First-principles data

MgCrO$_{2}$ [R$\bar{3}$m, No. 166] by PET-OMat-S (machine-learned potential) (remark: not the ground state) -> frequency of the lowest Γ-point optical mode (negative values denote imaginary frequencies) -392.4 1/cm